Simulation summary

Within r2SCAN on r2SCAN+rVV10 geometries, a surface Cu atom (bonded to 9 Cu, and to C of the adsorbate; 0.1 Å above the adsorbate-free surface's top heavy atom; one of 3 alike) beside reacted Fe(CO)5 (split into C4FeO4 (on Cu) and CO (on Cu)) on bare (111)-oriented copper surface (adsorbed at an areal density of 1.14/nm²) (remark: other products may be lower) is found to have a ground-state Bader charge of Cu of 0.10 e, a Bader charge of Cu with the core hole (hole charge included) of 0.56 e and a peak-to-peak variation of the initial-state copper 2p3/2 shift among like atoms of 0.17 eV.
Cu_i in amorphous Ru₇₂B₂₈ (largest interstitial voids as initial sites, relaxed, arithmetic mean over sites) was studied in DFT (r2SCAN) (remark: a learned potential made the glass), where its Bader charge of Cu at the transition state of the easiest hop equals 0.10 e, its Bader atomic volume of Cu at the saddle point of the lowest-barrier jump equals 10.5 Å3, its on-site magnetic moment of copper at the saddle point of the lowest-activation-energy hop equals 0.0 μ_B and its nearest-neighbor distance of Cu at the saddle point of the lowest-barrier hop equals 2.10 angstrom.
A Cuᵢ center in hexagonal Ti₃SiC₂ in P6₃/mmc was studied in DFT (r2SCAN), where its Cu Bader charge equals -1.08 e, its local magnetic moment on Cu equals 0.0 μ_B, its defect relaxation volume equals 9.6 Å3, its shortest Cu-Si interatomic distance equals 2.20 angstrom and its shortest Cu-Ti interatomic distance equals 2.69 angstrom.
Within DFT (r2SCAN), Cu migration by the interstitial mechanism in Mo2C in Pbcn (axes a < c < b) is found to have a Bader charge of Cu in the lowest-energy configuration of -0.37 e, a magnetic moment of the copper atom in the minimum-energy configuration of 0.0 μ_B, a ground-state relaxation volume of 12.1 Å3, a shortest Cu–C interatomic distance in the most stable configuration of 2.30 angstrom and a shortest Cu–Mo interatomic distance in the most stable configuration of 2.34 angstrom.
Within DFT (r2SCAN), Cu_i in amorphous W₄N (largest interstitial voids as initial sites, relaxed, arithmetic mean over sites) (remark: a learned potential made the glass) is found to have a Bader charge of Cu at the transition state of the easiest hop of -0.29 e, a Bader atomic volume of Cu at the saddle point of the lowest-barrier jump of 12.6 Å3, an on-site magnetic moment of copper at the saddle point of the lowest-activation-energy hop of 0.0 μ_B and a nearest-neighbor distance of Cu at the saddle point of the lowest-barrier hop of 2.10 angstrom.
Within DFT (r2SCAN), Cu_i in amorphous ZrSiO₄ (charge state +2, averaged over cells) (remark: a learned potential made the glass) is found to have a Bader charge of Cu at the transition state of migration of 1.18 e, a total magnetization at the diffusion saddle point of 1 μ_B, a d_min(Cu–X), X = any atom, migration saddle point of 1.91 angstrom and a host strain energy at the saddle point of the hop of 2.79 eV.
Within DFT (r2SCAN), a Cu(Ti) center in hexagonal AlTi₂C in P6₃/mmc is found to have a Cu Bader charge of 0.04 e, a local magnetic moment on Cu of 0.0 μ_B, a defect relaxation volume of -3.4 Å3 and a shortest Cu-C interatomic distance of 2.17 angstrom.
Within DFT (r2SCAN), Cu_i in amorphous Ta₃₉Al₁₄N₄₇ (largest interstitial voids as initial sites, relaxed, arithmetic mean over sites) (remark: a learned potential made the glass) is found to have a QB(Cu), relaxed site of 0.05 e, an atoms-in-molecules (AIM) volume of Cu at its stable site of 12.9 Å3, a Cu magnetic moment at the energy minimum of 0.0 μ_B and a first-neighbour distance of the Cu atom at its local energy minimum of 2.02 angstrom.